Computed values

ωB97M-V//ωB97X-D3(BJ) run on gas-phase InH2I fragmenting into InHI and atomic hydrogen (remark: not checked against measurements) finished: BDE(0 K) = 2.91 eV
PBEsol ΔSCF on HSE06 geometries run on SiO2 on Si0.75Ge0.25(001) strained to Si, O atom (bonded to 2 Si at 1.59 to 1.74 Å with an angle of 125°; 3.4 Å from the defect's centre; 1.4 Å into the amorphous SiO2 from the interface) at an O vacancy with added F (charge -1; 3.8 Å into the amorphous SiO2 from the interface) in a stack (remark: atoms' shifts narrowly missed their lab check; one small model of the interface; the alloy is an ordered stand-in) finished: O 1s BE shift vs. the same atom without the defect = -1.09 eV, initial-state term of ΔEB(O 1s) relative to the same atom in the defect-free model = -0.74 eV, O 1s chemical shift due to final-state effects, relative to the same atom in the defect-free system = -0.35 eV
r²SCAN-D4//ωB97X-D3(BJ) run on gaseous IrH, name: iridium monohydride (remark: not checked against measurements; includes a large, rough spin-orbit shift) finished: vertical electron affinity = 1.29 eV, EA (adiabatic) = 1.30 eV, vertical detachment energy of the anion = 1.30 eV
HSE06 run on h-BN (P6_3/mmc), V(B), at the measured lattice, charge -2, spin 1/2, about Cs symmetry, nucleus: B with 3 N at 1.44 to 1.46 Å, 3.8 Å from the atom with the most spin, mean of 2 alike (remark: in a test radical the isotropic part was over 25% off the all-electron value) finished: isotropic component of the boron-11 hyperfine interaction = 4.75 MHz, dipolar hyperfine coupling T of ¹¹B (A∥ = a_iso + 2T) = 0.71 MHz